Si-I, C in an interstitial position | DD-RSH-CAM (remark: a lower state may be missing; this method missed its lab check on levels) | 0–0 transition energy for electron capture starting from charge state +1: 0.71 eV | E_rel (e⁻ capture at q = +1): 0.15 eV | average phonon energy ⟨ħω⟩ for electron trapping at a defect of charge +1: 53 meV | Huang–Rhys factor S (lower bound, electron capture, q = +1): 2.9 | classical electron capture barrier for charge state +1: 0.51 eV | Eem (radiative e⁻ capture, initial charge +1): 0.56 eV
the aqueous cleavage of the Ge-H bond of GeH(SiH3)(OH)-H (a cluster model of SiGe) by F⁻, 3 further explicit waters, etchant at 1 mol/L, associative path | LC-ωPBE-D3(BJ)/SMD//B3LYP-D4 (remark: this method missed its lab check; no saddle was found, so a constrained structure stands in for it) | activation free energy from the separated reactants to the first transition state (Ge–F bond formation) at 25 °C: 67.6 kJ mol⁻¹ | Gibbs free energy of TS2 (Ge–H bond cleavage) relative to the separated reactants at 25 °C: 158.9 kJ mol⁻¹
amorphous In2O3, In atom (bonded to 7 O; 3.97 Å from the defect) at an O vacancy holding one H (charge +1; as H on metal; the missing O was bonded to 3 In; nearest metals In at 1.6 Å, In at 2.2 Å, In at 2.4 Å, In at 3.1 Å and In at 3.8 Å) | r2SCAN (remark: such values missed their lab check, which had only other elements; a learned potential made the glass; includes a lasting rearrangement of the glass) | indium-115 quadrupolar coupling C_Q: 224 MHz | electric field gradient asymmetry parameter: 0.37
GeEt4 adsorbed on bare Cu(111), coverage 0.67 per nm², intact | vdW-DF2 (remark: the same calculation in r2SCAN+rVV10 missed its lab check) | adsorption energy E_ads (negative = exothermic): -0.55 eV
dissociation of SiI3N(C(CH3)(NCH3))(CH3)* into Me-amd* and SiI3* on Ru/Si-terminated RuSi(110) (CsCl structure), Me-amd: N,N'-dimethylacetamidinate | rev-vdW-DF2 (remark: not checked against measurements; a lower, chelated state may have been missed) | reaction energy E_rxn, non-interacting separate adsorbates: -1.98 eV
wurtzite AlN (space group P63mc), interstitial Pt | r2SCAN | distance between Pt and its nearest neighbor N in the +4 charge state: 2.09 Å | distance between Pt and its nearest neighbor N in the +3 charge state: 2.12 Å | distance between Pt and its nearest neighbor N in the +1 charge state: 1.95 Å | distance between Pt and its nearest neighbor N in the 0 charge state: 2.00 Å | distance between Pt and its nearest neighbor Al in the -2 charge state: 2.25 Å
W(110) with 0.9 Br/nm² on the terrace, etch step *WBr3 + *Br → WBr4(g) (the W is an adatom, and takes Br from the terrace), 1.13 nm² cell | rev-vdW-DF2//r2SCAN+rVV10 (remark: not checked against measurements; the open-shell product is less sure) | product desorption energy from the most stable adsorption geometry found: 5.82 eV
α-cristobalite SiO2(101) with 4.9 Q3 silanols per nm², etch step (*O)SiF3 + H2O(g) → *OH + SiF3(OH)(g) (H2O breaking the last Si-O back bond; once the site has reacted with 2 HF), 1.63 nm² cell | transition-state theory on HSE06-D3(BJ)//r2SCAN+rVV10 (remark: r2SCAN+rVV10 missed its lab check on barriers) | common logarithm of the reaction frequency per free site in s⁻¹ at 25 °C, gas supplied at 1 Torr: -10.4 | common logarithm of the reaction frequency per free site in s⁻¹ at 250 °C, gas supplied at 1 Torr: -5.2 | common logarithm of the reaction frequency per free site in s⁻¹ at 600 °C, gas supplied at 1 Torr: -2.4 | lg(k/s⁻¹) at 25 °C, reactant already adsorbed: -8.5 | lg(k/s⁻¹) at 250 °C, reactant already adsorbed: 0.5 | lg(k/s⁻¹) at 600 °C, reactant already adsorbed: 5.3
reaction Y(OH)2(g) → Y(OH)(g) + OH(g) | PBE0-D3(BJ)//ωB97X-D3(BJ) (remark: not checked against measurements) | dissociation energy at 0 K: 5.00 eV
amorphous mixed oxide of indium, gallium and zinc in the atomic proportions 2:2:1, In atom (bonded to 6 O; 3.20 Å from the defect) at interstitial H (charge -1; as H on metal; nearest metals Zn at 1.9 Å, In at 1.9 Å, In at 2.1 Å, In at 3.2 Å and In at 3.3 Å) | r2SCAN (remark: not checked against measurements; a learned potential made the glass; usually not the lowest form at this charge; without the cell's charged background, about 0.2 eV higher per unit of positive charge; with the core hole its sign may differ) | In 1s XPS binding energy shift (initial-state approximation) referenced to the mean of all In sites in the defect-free film: -0.53 eV | In 1s BE shift (initial state only, same atom, defective minus pristine): -0.29 eV
N2H4* dissociation to 2 NH2* on Mo(110) pre-covered with 6.2 Br atoms/nm², 1.12 nm² cell | harmonic transition-state theory on optB88-vdW//rev-vdW-DF2 (remark: the same calculation in rev-vdW-DF2 missed its lab check on clean surfaces' barriers) | log10 kf(200 °C) in s⁻¹: 8.8 | log10 kf(300 °C) in s⁻¹: 9.6 | log10 kf(400 °C) in s⁻¹: 10.2 | log10 of the reverse rate constant in s⁻¹ at 300 °C, per site at unit coverages: -13.6
gas-phase reaction Al(N(CH3)2)2Cp → AlH(N(CH3)2)Cp + CH3NCH2 | r2SCAN-D4//PBE0-D3(BJ) (remark: not checked against measurements) | reaction enthalpy at 298 K: 149.6 kJ mol⁻¹
unsaturated bond on a C atom bonded to three Si atoms, close to the interface of SiO2 on 4H-SiC(11-20), 0.8 Å into the 4H-SiC from interface 1, total charge 0, reaction: C• + H2 → C-H + H | r2SCAN+rVV10 (remark: one path at one site in one model; the same calculation in HSE06 missed its lab check) | activation energy of the forward reaction: 0.34 eV | reverse reaction barrier: 0.37 eV | ΔE = E_final − E_initial: -0.03 eV
amorphous mixed oxide of indium, gallium and zinc in the atomic proportions 1:1:2, hydroxyl's O at an O vacancy holding two H (charge +2) | r2SCAN ΔSCF (remark: a learned potential made the glass; some sites include a lasting rearrangement of the glass) | 1σ scatter in ΔEB(O 1s) over 5 sites: 0.30 eV
gas-phase reaction Ga(hfac)3 + H2O → Ga(OH)(hfac)2 + Hhfac, hfac: hexafluoroacetylacetonato | ωB97M(2)//PBE0-D3(BJ) (remark: not checked against measurements; the saddle lies below the separated products; the barrier from the reactants' complex may be much higher) | single-step enthalpy barrier at 298 K from separated reactants: 75.0 kJ mol⁻¹
amorphous TiO2 surface with an OH density of 4.1 nm⁻², reaction O-H* + Ru(tmm)(CO)3 → O-Ru(CO)3(tmm·H)* (Ru(tmm)(CO)3 = tricarbonyl(trimethylenemethane)ruthenium) at a full inhibitor layer of trimethoxy(propyl)silane (bound by Si(nPr)(OMe)3 + H* → SiC5H13O2* + CH4O; 2.0 per nm²), 1.46 nm² cell | HSE06-D3(BJ)//r2SCAN+rVV10 (remark: not checked against measurements; one patch of a glass that a learned potential made) | transition-state energy relative to the separated reactants: 1.50 eV | activation barrier from the adsorbed state: 2.20 eV | ETS(inhibited) − ETS(uninhibited), each at its best site: 1.28 eV | reaction energy with the products still adsorbed, referenced to the separated reactants: 0.00 eV